Calculated properties

LDA predicts that Ca2S3O3 [C2] (remark: doubtful: the cell and its end members may not have kept one structure) has an energy of mixing from CaO3 and CaS3 in the Aea2 structure of -212.1 meV/atom.